Crystal & System & Functional & Remark & Result \\
\hline
Ge(111):H & neutral B atom on Ge's site, surface supercell of 1.25 nm² & RPBE//r2SCAN+rVV10 & r2SCAN+rVV10 missed its lab check & segregation energy from the eighth atomic layer to the top atomic layer (negative if favourable) -0.46 eV; segregation energy from the eighth atomic layer to the second atomic layer (negative if favourable) -0.14 eV; segregation energy from the eighth atomic layer to the third atomic layer (negative if favourable) -0.07 eV; segregation energy from the eighth atomic layer to the fourth atomic layer (negative if favourable) -0.01 eV; segregation energy from the eighth atomic layer to the top atomic layer, with that site's H gone to the gas as ½ H2 (negative if favourable) 0.60 eV \\
Si(111):H & neutral Al atom on Si's site, surface supercell of 1.15 nm² & RPBE//r2SCAN+rVV10 & r2SCAN+rVV10 missed its lab check & segregation energy from the eighth atomic layer to the top atomic layer (negative if favourable) 0.12 eV; segregation energy from the eighth atomic layer to the second atomic layer (negative if favourable) 0.11 eV; segregation energy from the eighth atomic layer to the third atomic layer (negative if favourable) -0.04 eV; segregation energy from the eighth atomic layer to the fourth atomic layer (negative if favourable) 0.00 eV; segregation energy from the eighth atomic layer to the top atomic layer, with that site's H gone to the gas as ½ H2 (negative if favourable) 0.16 eV \\
Si(111):H & neutral Ga atom on Si's site, surface supercell of 1.15 nm² & r2SCAN+rVV10 & this method missed its lab check & segregation energy from the eighth atomic layer to the top atomic layer (negative if favourable) 0.26 eV; segregation energy from the eighth atomic layer to the second atomic layer (negative if favourable) 0.12 eV; segregation energy from the eighth atomic layer to the third atomic layer (negative if favourable) -0.01 eV; segregation energy from the eighth atomic layer to the fourth atomic layer (negative if favourable) 0.01 eV; segregation energy from the eighth atomic layer to the top atomic layer, with that site's H gone to the gas as ½ H2 (negative if favourable) 0.05 eV \\
H-covered diamond(111) & neutral Ge atom on C's site, simulation cell of area 0.88 nm² & rev-vdW-DF2//r2SCAN+rVV10 & r2SCAN+rVV10 missed its lab check & segregation energy from the eighth atomic layer to the top atomic layer (negative if favourable) -2.70 eV; segregation energy from the eighth atomic layer to the second atomic layer (negative if favourable) -1.80 eV; segregation energy from the eighth atomic layer to the third atomic layer (negative if favourable) -0.72 eV; segregation energy from the eighth atomic layer to the fourth atomic layer (negative if favourable) -0.14 eV \\